First-principles data

[PBEsol] Rb2TcCl2I4 (space group C2/m): average volume per atom = 33.7 Å^3/atom
[PBEsol] TiFe2Co5 (space group I4/mmm): average volume per atom = 11.2 Å^3/atom
[PET-MAD-S 1.6 (machine-learned potential)] Al2Ga3N3P2 (space group #160): average volume per atom = 14.3 Å^3/atom
[MACE-MPA-0 (machine-learned potential)] Al4CuCo3 (space group #10): average volume per atom = 12.2 Å^3/atom
[HSE06] GaCu8Si2 (space group #71): average volume per atom = 12.7 Å^3/atom
[r2SCAN] Pb3SrGe2Se8 (space group #5): average volume per atom = 28.9 Å^3/atom
[r2SCAN+rVV10] CoNiCu3Al5 (space group P4mm): average volume per atom = 12.3 Å^3/atom
[PET-MAD-S 1.6 (machine-learned potential)] Al7P4Sb2As (space group #1): average volume per atom = 23.2 Å^3/atom